Crystal	System	Method	Mean bond length ⟨r⟩ of the stretching bonds [Å]	k∥ (Cartesian, interatomic, along the bond) [eV/Å²]	Hydrogen-bonding distance r(H···O) [Å]
(101)-oriented alpha-cristobalite SiO2 with 4.9 Q3 Si-OH surface sites per nm²	band of the O-H stretch of weakly hydrogen-bonded OH bonded to Si (the lower in wavenumber of 2 such; one mode per cell) at the reacting site before the step O-HfCl3* + glycol → O-HfCl2(OCH2CH2OH)* + HCl (earlier: HfCl4 binds at O-H and loses Cl as HCl), 1.6 nm² cell	r²SCAN+rVV10	0.968	47.3	2.35